Calculated properties

crystal & case & method & remark & result \\
\hline
fluorine interstitial (F_i) in a-In-Ga-Zn-O with In:Ga:Zn = 1:1:2 & fluoride site at q = -1, bond lengths F–Ga 1.95 Å, F–In 2.38 and 2.39 Å, Fermi level at the CBM, relative to ½F2 & HISS & a learned potential made the glass; not checked against measurements; one site in one model & defect formation energy E^f[X^q] for q = -1 -3.73 eV \\
PH3* on mixed Ru/Si-terminated RuSi(110) (CsCl structure) & - & r2SCAN+rVV10//rev-vdW-DF2 & the same calculation in rev-vdW-DF2 missed its lab check; some starts fell apart, so it may be short-lived & adsorbate binding energy (negative = attractive) -1.62 eV \\
anatase TiO2 with 4 Al for Ti and 4 Sb for Ti in 8 formula units & lowest arrangement found, stress-free, space group P2/c & LDA & not checked against measurements & calculated energy band gap 2.72 eV \\
reaction Al(C2H5)(EtCp)* → Al(C2H5)* + (EtCp)* on Al/Ni-terminated NiAl(110) & - & r2SCAN+rVV10//rev-vdW-DF2 & the same calculation in rev-vdW-DF2 missed its lab check & energy barrier for the surface reaction from the adsorbed initial state 0.25 eV \\
hydrogenated amorphous silicon-carbon alloy (a-SiC:H) with 42 at.% H (model composition Si40C44H60) & reaction Si-C + H2 → Si-H + H-C of one molecule with one Si-C bond, at one 1.97 Å bond picked for a low transition state, with the attacked Si bonded to 3 C and 1 Si, and the leaving C to 2 H and 2 Si at angles of 103°, 110° and 130° to the bond, in the product & r2SCAN+rVV10 & the glass is a bond-switching model & attacked-Si Bader charge 2.06 e; net Bader charge on the departing C -0.72 e; Bader charge of the molecule-derived attacking H -0.65 e; AIM charge on the hydrogen atom being transferred -0.04 e \\
amorphous Ga-Zn oxide (Ga:Zn = 1:1) & O atom (bonded to 1 Ga and 3 Zn; 1.96 Å from the defect) at an O vacancy (charge +2; the missing O was bonded to 1 Ga and 3 Zn; nearest metals Ga at 2.1 Å, Zn at 2.2 Å, Zn at 2.2 Å, Zn at 2.2 Å and Ga at 3.0 Å) & HSE06 on r2SCAN geometries & such values missed their lab check; a learned potential made the glass; includes a lasting rearrangement of the glass & ¹⁷O quadrupolar coupling constant C_Q -3.88 MHz \\
P42/nmc-phase ZrO2 whose cation sites are 3.12% Ta and whose anion sites are 1.56% N & fully relaxed, single Zr31TaO63N SQS & PBEsol & not checked against measurements & shortest edge length of the pseudo-cubic unit cell 5.068 Å; median of the three pseudocubic lattice parameters 5.068 Å; longest pseudocubic lattice parameter 5.179 Å \\
the gas-phase abstraction Si(OCH3)4 + H → Si(OCH2)(OCH3)3 + H2 & - & ωB97M-V//ωB97X-D3(BJ) & this method missed its lab check on activation energies & enthalpy barrier at 298 K with respect to the free reactants on the doublet potential energy surface 27.0 kJ mol⁻¹ \\
H-terminated Si(111) with one H per top-layer Si atom & etch step (*Si)3SiH + HF(g) + H2O(g) → (*Si)3SiF + H2(g) + H2O(g) (HF replacing H, with H2O as the proton's relay), A = 1.15 nm² per surface cell & rev-vdW-DF2//r2SCAN+rVV10 & r2SCAN+rVV10 missed its lab check on barriers & activation energy from the adsorbed state 1.10 eV; TS energy relative to separated reactants 0.48 eV; reverse activation barrier relative to the adsorbed products 1.73 eV \\
Ru(0001) with one hcp-bound O atom per four top-layer Ru atoms (2×2 periodicity) & C atom (bonded to H, 2 C and Ru, and to Ru of the surface) of intact adsorbed Ru(EtCp)2, at a coverage of 0.99/nm² & r2SCAN ΔSCF on r2SCAN+rVV10 geometries & not checked against measurements & C 1s XPS chemical shift vs. C bonded to H, 2 C and Ru in the free Ru(EtCp)2 molecule (non-hydrogen neighbours at 1.43, 1.43 and 2.18 Å), after addition of the work function of the adsorbate-free surface -0.21 eV; initial-state part of the C 1s shift (relative to C bonded to H, 2 C and Ru in gaseous Ru(EtCp)2, 1.43, 1.43 and 2.18 Å from its heavy neighbours, after adding the adsorbate-free surface's work function) 1.82 eV; final-state (screening) part of the C 1s shift (relative to C bonded to H, 2 C and Ru in gaseous Ru(EtCp)2, 1.43, 1.43 and 2.18 Å from its heavy neighbours, after adding the adsorbate-free surface's work function) -2.03 eV \\
TeO(OH) → TeO + OH (gas phase) & - & ωB97M-V//ωB97X-D3(BJ) & not checked against measurements & bond dissociation energy (BDE) at 0 K 2.74 eV \\
the gas-phase ligand exchange SiH2Cl2 + AlCl3 → SiHCl3 + AlHCl2 & - & PBE0-D3(BJ)//ωB97X-D3(BJ) & not checked against measurements & enthalpy of activation at 298 K (singlet pathway, from separated reactants) 51.7 kJ mol⁻¹ \\